Computed values

Calculations on a Ga atom (bonded to 4 O; 2.50 Å from the defect) at an O vacancy holding two H (charge 0; as two H on metals; the missing O was bonded to 3 Ga; nearest metals Ga at 1.7 Å, Ga at 1.9 Å, Ga at 2.0 Å, Ga at 3.2 Å and Zn at 3.2 Å) in amorphous gallium-zinc oxide (5:1 Ga:Zn) with r2SCAN (remark: not checked against measurements; a learned potential made the glass; includes a lasting rearrangement of the glass; with the core hole its sign may differ) yield an initial-state Ga 1s core-level shift (CLS) from the mean Ga binding energy in the defect-free film of -0.07 eV and an initial-state gallium 1s core-electron binding energy minus that of the same atom without the defect of -0.30 eV. Calculations on the gas-phase dissociative electron attachment e⁻ + MoOCl(NEtMe) → MoO(NEtMe) + Cl⁻ with CCSD(T)//ωB97X-D3(BJ) (remark: not checked against measurements; some of this molecule's thresholds have a large triples correction; a ground state's spin is unsure) yield a minimum energy thermochemically required for the reaction at 0 K of 0.88 eV. With r2SCAN, we obtain for O on Sb's site at the Sb core of the 90° Shockley partial in GaSb in F-43m (Burgers vector 1/6⟨112⟩, line along ⟨110⟩, glide plane (111), core structure: glide set, with the double-period reconstruction, one defect per 17.3 Å of line) (remark: this method missed its lab check in Si; includes the potential of a charged line, which depends on the cell) a dislocation binding energy for a Fermi level 0.07 eV above the valence band maximum, positive if attractive of 1.67 eV and a dislocation binding energy for a Fermi level 0.35 eV above the valence band maximum, positive if attractive of 1.91 eV. With PBEsol ΔSCF on r2SCAN+rVV10 geometries, we obtain for a C atom (bonded to 3 H and C) of intact adsorbed (1,5-cyclooctadiene)(ethylcyclopentadienyl)iridium on bare Ir(111) (coverage 0.63 per nm²) (remark: not checked against measurements; partly dissociated, with a bond stretched by over 18%; a charge-transfer final state, so the main line may lie higher) a core-level C 1s binding-energy shift (relative to C bonded to 3 H and C in gaseous Ir(EtCp)(cod), after adding the adsorbate-free surface's work function) of -0.11 eV. With PBE0-D3(BJ)/SMD//B3LYP-D4 with 12 explicit outer waters, we obtain for the aqueous equilibrium [Au(SO4)(H2O)]⁻ ⇌ [Au(SO4)(OH)]²⁻ + H⁺ (ligand, in any protonation state: sulfate) (remark: the same calculation in ωB97M-V/SMD missed its lab check; the method's mean absolute error on like measurements is 2.2 log units) a pKa value at 25 °C of 7.5. Calculations on an O vacancy near the interface of amorphous HfO2 on monolayer MoS2 (2.1 Å into the amorphous HfO2 from interface 1, total charge +1, reaction: H in the O vacancy → the vacancy + H on a nearby anion) with r2SCAN+rVV10 + harmonic transition-state theory (remark: one path at one site in one model; may include a change elsewhere in the stack; only H's modes are counted; no tunnelling; not checked against measurements) yield a ratio of forward rate constants for H and D, k_f(H)/k_f(D), at 125 °C of 1.8 and a ratio of forward rate constants for H and D, k_f(H)/k_f(D), at 400 °C of 1.6. Calculations on the gas-phase abstraction Mo((CH3)3CN)2Cl2 + H → Mo(CH3C(CH2)(CH3)N)((CH3)3CN)Cl2 + H2 with ωB97X-D3(BJ) (remark: a species has a lower, rearranged form) yield a Hirshfeld atomic charge of molybdenum in product 1 of 0.70 e. Calculations on Rh diffusion in bulk hcp Ru with PBEsol (remark: the same calculation in r2SCAN missed its lab check) yield an energy penalty for substitutional occupancy by Rh relative to its most stable state there of 0.00 eV and a substitutional rhodium–ruthenium vacancy pair energy relative to the most stable rhodium state there of 2.99 eV. With HSE06, we obtain for the B_Ga-Mn_Ga associate in wurtzite gallium nitride in #186 (charge +1, spin 3/2, about C1 symmetry, nucleus: Ga with 4 N at 1.93 to 2.01 Å, 3.24 Å from the atom with the most spin) (remark: the isotropic part lacks core polarization) a gallium-69 hyperfine parameter along the principal axis of weakest coupling of 20.0 MHz, an intermediate-magnitude principal value of the ⁶⁹Ga hyperfine tensor of 20.2 MHz and a largest-magnitude principal value of the ⁶⁹Ga hyperfine tensor of 24.6 MHz. With DD-RSH-CAM, we obtain for the Pt_i defect in normal spinel magnesium aluminate (remark: a lower state may be missing; spin-orbit coupling matters here, and is left out; less sure for a partly filled d or f shell; the host's gap may be too wide; this method missed its lab check) a charge-state transition level (+2/+1) referenced to the VBM of 4.57 eV, a charge-state transition level (+2/+1) under the CBM of 4.66 eV, a charge-state transition level (+1/0) referenced to the VBM of 4.93 eV, a charge-state transition level (+1/0) under the CBM of 4.30 eV, a charge-state transition level (0/-2) referenced to the VBM of 7.15 eV and a charge-state transition level (0/-2) under the CBM of 2.08 eV. Calculations on the reaction Al(acac)Cl2* → AlCl2* + acac* on Al-terminated NiAl(100) (acac: acetylacetonate) with optB88-vdW//rev-vdW-DF2 (remark: this method puts whole depositions too far uphill; an adsorbate has partly split) yield an energy of reaction with all species adsorbed separately of 0.44 eV. With transition-state theory on r2SCAN+rVV10, we obtain for the ligand transfer F* + AlCl(CH3)2 → Cl* + AlF(CH3)2, which hands Cl to a top Al atom (originally bonded to 5 F) on (11-20) surface of α-AlF3 (1.39 nm² supercell) (remark: this method missed its lab check on barriers; a higher saddle may lie on the way; a lower path may exist; the products lie above the transition state) a log10(k/s⁻¹) from the adsorbed state at 150 °C of 10.4, a log10(k/s⁻¹) from the adsorbed state at 250 °C of 10.8 and a log10(k/s⁻¹) from the adsorbed state at 350 °C of 11.0. Calculations on the Al_B-C_B associate in h-boron nitride in #194 (in the -1 charge state, C1 point group, lattice fixed at experiment) with HSE06 (remark: the defect's name may not fit its relaxed structure) yield a shortest C–N bond length at the defect of 1.308 Å. With r2SCAN, we obtain for the Al recoil in aluminum antimonide in #216 (9.95 eV PKA bonded to 4 Sb, 144-atom supercell, 0 K, recoil along [-1 1 0.2], 43° from the direction to a bonded neighbor, impact parameter 0.6 Å relative to the Al atom 4.3 Å ahead, single trajectory) (remark: not checked against measurements) an excess potential energy ΔE_pot over the pristine lattice at the trajectory's highest-energy snapshot of 8.30 eV. With r2SCAN+rVV10, we obtain for a surface Al atom (bonded to 4 O, and to F of the adsorbate; 1.1 Å below the adsorbate-free surface's top heavy atom) beside reacted WF6 (split into F5W (on Al and O) and F (on Al)) on bare a-Al2O3 surface (adsorbate coverage of 0.90 per nm²) (remark: one small patch, and a learned potential made the glass; other products may be lower) a shortest Al-O bond distance of 1.80 Å, a longest Al–O bond length of 1.89 Å and an Al–F bond length to the adsorbate of 1.71 Å. With harmonic transition-state theory on optB88-vdW//rev-vdW-DF2, we obtain for the reaction AlCpI* → AlI* + (Cp)* on Al/Co-terminated CoAl(110) (remark: the same calculation in rev-vdW-DF2 missed its lab check on barriers; an adsorbate's ring lies on the surface, and has nearly left its metal; the program warned about an electronic state) a log10 k_fwd (s⁻¹) at 200 °C of 7.7, a log10 k_fwd (s⁻¹) at 300 °C of 8.7 and a log10 k_fwd (s⁻¹) at 400 °C of 9.4.